Computed values

compound & symmetry & system & theory & remark & γ_surf [J/m^2] \\
\hline
europium rhodium silicide (EuRhSi3) & No. 107 & (100) facet, film 4.2 angstroms in thickness & hybrid DFT (HSE06) & doubtful: it includes the strain energy of another functional's geometry & 1.21 \\